Cs2KMoBr6 in #225
functional: DFT-r2SCAN
formation energy: -1.68 eV/atom

BaCuAgSnGe in Imm2
functional: HSEsol
volume: 22.8 Å³/atom

IrCu2Al in #216
functional: SevenNet-0 (machine-learned potential)
formation energy: -0.30 eV/atom

Nb3WO8 in Pm-3m
functional: r2SCAN+SOC
theoretical band gap: 0.00 eV

Zr3TaSi4Te4 in #107
functional: SCAN+rVV10
formation energy: -0.72 eV/atom

LaCu2Zn2 in #139, +1% (110) biaxial strain
functional: DFT-r2SCAN
strain normal to the (110) plane: -1.694 %

Ti3S2Te4 in #156
functional: DFT-HSE06
remark: doubtful: the average over energy may be far from the value at the Fermi level itself, and can even change the other way
density of states within about 0.2 eV of the Fermi level: 0.242 states/eV per atom

Fr6Se2IBr in #187
functional: DFT-PBEsol
remark: doubtful
hole mass (harmonic mean over directions): 4.016 m_e

FeAu2Sb in #139
functional: HSE12s
remark: not the ground state
theoretical band gap: 0.00 eV

Tl2ZnSiTe4 in #121
functional: SevenNet-0 (machine-learned potential)
shear modulus (Hill average): 5.35 GPa
Young's modulus (Hill average): 14.91 GPa
elastic constant C11: 29.91 GPa
elastic constant C12: 21.98 GPa
elastic constant C13: 16.56 GPa
elastic constant C33: 43.24 GPa

ZrZnCuIn in #216
functional: PET-MAD-S 1.6 (machine-learned potential)
remark: without LO-TO splitting
highest zone-center phonon frequency: 190 cm-1

ordered ScSb0.5P0.5 in #194
functional: PET-OMAD-S (machine-learned potential)
lowest optical phonon at the zone centre (negative if imaginary): 77.62 cm⁻¹

VW2NbSi8 in #123
functional: DFT-PBEsol
volume: 13.4 Å³/atom

Au3Ag2 in #12, at 8 GPa
functional: DFT-HSE06
volume: 16.6 Å³/atom

K2InI5 in C2
functional: mBEEF
mean electron effective mass: 0.62 m_e

Ba3SrH6Br2 in #8
functional: DFT-PBEsol
remark: doubtful
mean electron effective mass: 0.51 m_e